First-principles data

r²SCAN+rVV10 predicts that monoclinic Y4AsTe2Se (space group P2/m) has a field gradient Vzz (As) of -0.43 ×10²¹ V/m², a field gradient's asymmetry (As) of 0.91, a quadrupole coupling size (As) of 3.20 MHz, a highest NQR line (As) of 1.81 MHz, a field gradient Vzz (Se) of 0.87 ×10²¹ V/m² and a field gradient's asymmetry (Se) of 0.27.
DFT (r2SCAN) predicts that monoclinic ordered Zr0.5Ti0.5Nb2 (space group P2/m) has a unscreened plasma energy of free electrons of 5.40 eV, a least unscreened plasma energy over polarisations of 4.60 eV, a lowest plasmon of 12.66 eV, a plasmonic quality −ε1/ε2 at 633 nm of 0.51, a sunlight absorbed by an opaque piece of 32 % and a daylight through a 10 nm film of 22 %.
DFT (r2SCAN) gives tetragonal In2CuNb (space group P4/mmm) a field gradient Vzz (Nb) of 1.00 ×10²¹ V/m², a field gradient's asymmetry (Nb) of 0.00, a quadrupole coupling size (Nb) of 7.73 MHz, a highest NQR line (Nb) of 1.29 MHz, a field gradient Vzz (Cu) of 3.65 ×10²¹ V/m² and a field gradient's asymmetry (Cu) of 0.00.
r²SCAN+rVV10 gives rhombohedral InScSe2 (space group R-3m) an elastic constant (C11) of 88.4 GPa, an elastic constant (C12) of 23.8 GPa, an elastic constant (C13) of 28.9 GPa, an elastic constant (C33) of 90.3 GPa, an elastic constant (C44) of 28.6 GPa and an elastic constant (C14) of 11.4 GPa.